Simulation summary

Formula, Space group, System, Functional, Remark, Work function Φ [eV]
Y₂Ni₃B₆, "Cmmm, orthorhombic", "(010) face, d_slab = 12.9 Å", MS-PBEl, -, 3.04
Au2AgZn4, R-3m, "(10-11) surface, 7.4 Å film", PBEsol, -, 4.38
LaRu₂B₂, -, "(010)-oriented slab, thickness: approx. 9 Å", HSE06, -, 3.93
ZrCu2Si2, I4/mmm, "(100) surface, 11.2 Å film", r2SCAN, -, 4.70
BaCuSe₂, -, "(001)-oriented slab, slab thickness of about 9 Å, indexed in the ordered cell, Se atoms nearest the surface replaced with Te", r2SCAN, -, 5.43
Ta4W4Mo3, C2/m, "(110) surface, 8.9 Å film", PBEsol, -, 4.64
FePtCu₂, "P4mm, tetragonal", "(110) face, d_slab = 9.5 Å", HSE06, -, 4.62
CaNi₄Si₂, "I4/mcm, tetragonal", "(101) face, d_slab = 10.1 Å", MGGAC, "doubtful: the cells may differ in a second way, such as a distortion that only some of them made, so their differences needn't come from the stated change", 3.62
Hf2ZnIn, -, "(110) film, about 8 Å thick, with Mg for the outermost In", r2SCAN, -, 3.99
HgSnBi₂, "R3̄m, rhombohedral", "(112̄0) face, d_slab = 8.8 Å", HSE06, -, 4.28
BaMgZn₂Ga₂, "P3̄m1, trigonal", "(112̄0) face, d_slab = 8.8 Å", MS-PBEl, -, 3.32
Sr₂NiCu₃Si₂, "P3m1, trigonal", "(112̄0) face, d_slab = 6.1 Å", r2SCAN, -, 3.42